DFT results

* V$_6$HfP$_4$ (P$\bar{6}$m2, No. 187): r2SCAN meta-GGA elastic tensor component C$_{33}$ 294.6 GPa, elastic tensor component C$_{44}$ 90.26 GPa, Poisson's ratio (Voigt–Reuss–Hill average) 0.339, longitudinal wave speed c$_L$ in a polycrystal 6.653 km s⁻¹, v$_t$ (polycrystal) 3.282 km s⁻¹, elastic-constant Debye temperature T$_D$ 461.5 K
* TaSn3SSe7 (P3m1): rVV10 elastic tensor component C$_{33}$ 38.11 GPa, elastic tensor component C$_{44}$ 9.94 GPa, Poisson's ratio (Voigt–Reuss–Hill average) 0.274